First-principles data

Cs2TeI4 in I4/mmm by HSE06 => calculated widest band gap in the vicinity of the Fermi level 2.423 eV, calculated energy gap between occupied and unoccupied states 2.423 eV
Al1 In3 N7 Sc3 in R3m by RS-DDH => calculated widest band gap in the vicinity of the Fermi level 2.146 eV, calculated energy gap between occupied and unoccupied states 2.146 eV
As7 Ga8 Sb1 in Pm, zinc-for-gallium substitution (Zn$_{Ga}$) (site 3 of 8), 1 in 16 by HSE06 => calculated widest band gap in the vicinity of the Fermi level 0.736 eV, calculated energy gap between occupied and unoccupied states 0.000 eV
Ba2 S1 Se3 in P1 by MN12-SX (remark: doubtful: differences from other cells or methods may come from unequal k-meshes, smearings or other settings) => calculated widest band gap in the vicinity of the Fermi level 1.881 eV, calculated energy gap between occupied and unoccupied states 1.881 eV
Ge3 O9 Ti1 Zr2 in P3, tin-for-germanium substitution (Sn$_{Ge}$) (site 2 of 3), 1 in 9 by PBEsol => calculated widest band gap in the vicinity of the Fermi level 2.533 eV, calculated energy gap between occupied and unoccupied states 2.533 eV
beta-CsBiS$_{2}$ in P2$_{1}$/c, tin-for-bismuth substitution (Sn$_{Bi}$), 1 in 8 by optB86b-vdW => calculated widest band gap in the vicinity of the Fermi level 0.904 eV, calculated energy gap between occupied and unoccupied states 0.000 eV [measured: undoped CsBiS2 (β, CsSbS2 type, P21/c): band gap 1.43 eV]
Se4 Sn1 Zn2 in I-42m, indium-for-tin substitution (In$_{Sn}$), 1 in 5 by HSE06 => calculated widest band gap in the vicinity of the Fermi level 1.997 eV
In8 S1 Se4 Te3 in P3m1, neutral tellurium vacancy (V$_{Te}$) (site 3 of 3), 48-atom cell by HISS+SOC => calculated widest band gap in the vicinity of the Fermi level 0.828 eV, calculated energy gap between occupied and unoccupied states 0.828 eV
Bi1 Mg2 O6 V1 in Cmcm, selenium-for-oxygen substitution (Se$_{O}$) (4-fold site), 1 in 24 by HSE06 => calculated widest band gap in the vicinity of the Fermi level 3.803 eV, calculated energy gap between occupied and unoccupied states 3.803 eV
Sr2CoTaO6 in Fm-3m, Ir substituting for Co, 1 in 4 by PBEsol (remark: doubtful) => calculated widest band gap in the vicinity of the Fermi level 0.961 eV
Ba2 F4 O3 W1 in Cc, chlorine-for-fluorine substitution (Cl$_{F}$) (site 3 of 4), 1 in 16 by DSH => calculated widest band gap in the vicinity of the Fermi level 6.532 eV, calculated energy gap between occupied and unoccupied states 6.532 eV
Pb5 Se2 Sn2 Te5 in Cm by DD-r2SCANH (remark: doubtful: the cell may not be fully relaxed) => calculated widest band gap in the vicinity of the Fermi level 0.749 eV, calculated energy gap between occupied and unoccupied states 0.749 eV